Task: estimate the rev-vdW-DF2 result for Bi2AsS2 [#12].
Answer: theoretical density 7.16 g cm⁻³ and decomposition energy (negative if stable) 22 meV per atom

Task: estimate the DFT-r2SCAN result for CaIrGa4 [Pmma].
Answer: theoretical density 7.73 g cm⁻³, decomposition energy (negative if stable) 42 meV per atom, E_coh 3.98 eV per atom and electronic density of states at the Fermi level N(EF) 0.21 per eV per atom

Q: What does r²SCAN+rVV10 give for NaIn3Cl4 [#160]?
A: The theoretical density is 3.86 g cm⁻³, the decomposition energy (negative if stable) is 74 meV per atom and the E_coh is 3.01 eV per atom.

Q: What does DFT-r2SCAN give for LuAu3In2 [#164]?
A: The theoretical density is 13.52 g cm⁻³, the decomposition energy (negative if stable) is 105 meV per atom, the E_coh is 3.74 eV per atom and the electronic density of states at the Fermi level N(EF) is 0.33 per eV per atom.

Q: What does DFT-r2SCAN give for germanium dioxide [#60]?
A: The theoretical density is 6.29 g cm⁻³ and the E_coh is 4.98 eV per atom.
When GeO2 (phase not stated) is measured, the cohesive energy is 340.9 kcal/mol (atomization energy per formula unit). When GeO2 (tetragonal, P42/mnm) is measured, the density is 6.24 g/cm³.

Q: What does r²SCAN+rVV10 give for GaAlS3 [Cm]?
A: The theoretical density is 2.99 g cm⁻³, the decomposition energy (negative if stable) is 17 meV per atom and the E_coh is 4.21 eV per atom.

Task: estimate the DFT-r2SCAN result for Sc3SiCl3 [#214].
Answer: theoretical density 3.00 g cm⁻³, decomposition energy (negative if stable) 47 meV per atom, E_coh 4.63 eV per atom and electronic density of states at the Fermi level N(EF) 0.37 per eV per atom

Task: estimate the DFT-r2SCAN result for CaGeP2S6 [#1].
Answer: theoretical density 2.47 g cm⁻³, decomposition energy (negative if stable) 64 meV per atom and E_coh 3.76 eV per atom

Task: estimate the DFT-PBEsol result for Ir2Be3 [I4/mmm].
Answer: theoretical density 13.40 g cm⁻³, decomposition energy (negative if stable) 12 meV per atom and electronic density of states at the Fermi level N(EF) 0.33 per eV per atom

Q: What does HSE06+D3 give for thallium(I) sulfide [#194]?
A: The theoretical density is 8.36 g cm⁻³ and the decomposition energy (negative if stable) is 32 meV per atom.
In experiments on Tl2S (R-3), the density is 8.39 g/cm³ (298 K).

Q: What does DFT-r2SCAN give for Ga4SnO8 [#12]?
A: The theoretical density is 5.81 g cm⁻³, the decomposition energy (negative if stable) is 10 meV per atom and the E_coh is 4.90 eV per atom.

Task: estimate the DFT-r2SCAN result for Cs2HfWB2O9 [#33].
Answer: theoretical density 4.72 g cm⁻³, decomposition energy (negative if stable) 28 meV per atom and E_coh 6.30 eV per atom

Task: estimate the r²SCAN+U result for Ba16Mn8O25 [#3].
Answer: theoretical density 5.85 g cm⁻³ and decomposition energy (negative if stable) 33 meV per atom

Q: What does r²SCAN+rVV10 give for Cs2TlAs3P4 [#36]?
A: The theoretical density is 4.36 g cm⁻³, the decomposition energy (negative if stable) is 31 meV per atom and the E_coh is 3.07 eV per atom.

Q: What does r²SCAN+U give for Mn4Ti3Ge2O18 [C2/m]?
A: The theoretical density is 4.78 g cm⁻³ and the decomposition energy (negative if stable) is 27 meV per atom.

Task: estimate the r²SCAN+U result for ZnFeO2 [#115].
Answer: theoretical density 5.25 g cm⁻³ and decomposition energy (negative if stable) 49 meV per atom

Q: What does DFT-r2SCAN give for Li3Y3W2O12 [Ia-3d]?
A: The theoretical density is 6.21 g cm⁻³, the decomposition energy (negative if stable) is 10 meV per atom and the E_coh is 6.36 eV per atom.

Task: estimate the DFT-r2SCAN result for W4FeB4 [#38].
Answer: theoretical density 14.90 g cm⁻³, decomposition energy (negative if stable) 8 meV per atom, E_coh 7.18 eV per atom and electronic density of states at the Fermi level N(EF) 0.38 per eV per atom

Task: estimate the r²SCAN+rVV10 result for Sc3ZrCoRh3SbTe3 [#8].
Answer: theoretical density 7.62 g cm⁻³, decomposition energy (negative if stable) 58 meV per atom and E_coh 5.32 eV per atom

Task: estimate the DFT-r2SCAN result for MgCdSn2P4 [#82].
Answer: theoretical density 4.09 g cm⁻³, decomposition energy (negative if stable) -1 meV per atom and E_coh 3.15 eV per atom

Q: What does DFT-r2SCAN give for SrBe4ZrO7 [#186]?
A: The theoretical density is 4.44 g cm⁻³, the decomposition energy (negative if stable) is 15 meV per atom and the E_coh is 6.47 eV per atom.

Q: What does DFT-r2SCAN give for ordered Ba0.5Ca0.5Ag2 [#191]?
A: The theoretical density is 6.38 g cm⁻³, the decomposition energy (negative if stable) is 0 meV per atom, the E_coh is 2.89 eV per atom and the electronic density of states at the Fermi level N(EF) is 0.30 per eV per atom.

Task: estimate the r²SCAN+U result for Bi2MnTiO6 [#1].
Answer: theoretical density 7.11 g cm⁻³

Q: What does r²SCAN+rVV10 give for Zn5OS4 [#82]?
A: The theoretical density is 4.47 g cm⁻³, the decomposition energy (negative if stable) is 39 meV per atom and the E_coh is 3.43 eV per atom.

Task: estimate the r²SCAN+D4 result for Y2TaC2 [#164].
Answer: theoretical density 7.52 g cm⁻³, decomposition energy (negative if stable) 20 meV per atom and electronic density of states at the Fermi level N(EF) 0.43 per eV per atom

Task: estimate the r²SCAN+rVV10 result for WMoTeSe3 [#31].
Answer: theoretical density 8.13 g cm⁻³, decomposition energy (negative if stable) 21 meV per atom and E_coh 4.72 eV per atom

Q: What does r²SCAN+rVV10 give for CdGa2GeAs4 [#31]?
A: The theoretical density is 5.47 g cm⁻³, the decomposition energy (negative if stable) is 17 meV per atom and the E_coh is 3.23 eV per atom.

Task: estimate the DFT-r2SCAN result for KCaHF2 [Pnma].
Answer: theoretical density 2.33 g cm⁻³, decomposition energy (negative if stable) 22 meV per atom and E_coh 4.05 eV per atom

Q: What does DFT-r2SCAN give for HgBe5I12 [#1]?
A: The theoretical density is 4.05 g cm⁻³, the decomposition energy (negative if stable) is 8 meV per atom and the E_coh is 2.53 eV per atom.

Q: What does DFT-r2SCAN give for NaCdSb [#215]?
A: The theoretical density is 5.19 g cm⁻³, the E_coh is 1.97 eV per atom and the electronic density of states at the Fermi level N(EF) is 0.011 per eV per atom.

Q: What does DFT-r2SCAN give for Sr2CdO3 [#164]?
A: The theoretical density is 5.96 g cm⁻³, the decomposition energy (negative if stable) is 21 meV per atom and the E_coh is 4.57 eV per atom.

Q: What does DFT-r2SCAN give for KTe2O6 [#166]?
A: The theoretical density is 4.69 g cm⁻³, the decomposition energy (negative if stable) is 16 meV per atom and the E_coh is 3.74 eV per atom.